* monoclinic SnSi (Cm): mBEEF (remark: doubtful: it includes the strain energy of another functional's geometry) formation energy from the elements 0.2 eV atom⁻¹
* orthorhombic AuPtCa₂ (Amm2), La_Ca center (next to 4 Au and 3 Pt), 1-in-12 replacement: r²SCAN+SOC (remark: doubtful: it includes the strain energy of another functional's geometry) substitutional energy -0.4 eV
* tetragonal In₂NiPd₉ (P4/mmm), Fe_Pd center (site 3 of 4), 1-in-18 replacement: TM (remark: doubtful) spin polarization P close to the Fermi level -25.04 %, M_tot per cell 6.153 μB
* MgCd4S2Se3 (Cm), Cl substituting for S (next to 4 Cd), 1 in 6: r²SCAN (remark: doubtful) substitutional energy 0.7 eV
* hexagonal AuCa₆Sb₂ (P-62m), (10-10) facet, slab thickness = 21.3 Å: r²SCAN (remark: doubtful: the k-mesh, or the interpolation on it, may be too coarse) DOS near E_F (about ±0.2 eV) 0.289 states/eV per atom
* rhombohedral SrBaSbI (R3m): HSE calculated band gap 1.7 eV
* BaCa2ScTi2O9 (P-3m1): SevenNet-0 (machine-learned potential) (remark: doubtful: the cell and its end members may not have kept one structure) mixing energy relative to Ba₃ScTi₂O₉ and Ca₃ScTi₂O₉ in the P-3m1 structure 12.56 meV per atom
* Ge₂Te₃, Al_Ge center (4-fold site) in a sheet, 3.57% Al doping: r²SCAN separation of the outermost nuclei along the surface normal 3.820 Å, doped-site bond distance d_avg, averaged over the 4 nearest neighbours 2.561 Å, relative change in area per atom -0.066 %
* tetragonal Pt₃Rh₂ (I4/mmm), (101) facet, slab thickness = 8.1 Å: PET-OMat-S (machine-learned potential) surface energy σ 2.0 J m-2
* V4Cr2Mn3 (P-3m1): PET-OMat-S (machine-learned potential) elastic stiffness c44 119.7 GPa, Hill-averaged Poisson ratio 0.298, polycrystalline longitudinal elastic wave velocity v_l 6.854 km/s, polycrystalline shear wave velocity 3.676 km/s, Debye temperature (elastic) 534.9 K
* tetragonal YCa₄Se₅ (I4/mmm), (001) facet, slab thickness = 14.6 Å: HISS (remark: doubtful: it includes the strain energy of another functional's geometry) surface energy σ 0.4 J m-2
* orthorhombic CoAgF₄ (Cmmm): r²SCAN+rVV10 (remark: not the ground state; doubtful: it includes the strain energy of another functional's geometry) formation energy from the elements -1.8 eV atom⁻¹
* monoclinic GaInS₂ (C2/c), (001) facet, slab thickness = 11.9 Å: LDA ionization potential (IP) 5.1 eV
* wurtzite BP, Sn_B center, 1-in-36 replacement: r²SCAN calculated width of the largest electronic gap close to E_F 1.128 eV, calculated energy of the lowest unoccupied state relative to the highest occupied state 0.000 eV; vs experiment: undoped BP (zinc blende, F-43m): band gap 2.0 eV
* CaY2Ag6 (P6/mmm), neutral Y-on-Ag antisite, 27-atom cell: r²SCAN DOS near E_F (about ±0.4 eV) 0.610 states/eV per atom
* InGaAl2B2Sb6 (C2): LDA mean atomic volume 25 Å3/atom